{"compound": "BeNaBP2", "space_group": "I-4m2, No. 119", "method": "r2SCAN", "electronic permittivity by r2SCAN": 8.46}
{"compound": "LiSbS2", "space_group": "C2/c", "method": "r2SCAN", "electronic permittivity by r2SCAN": 9.33}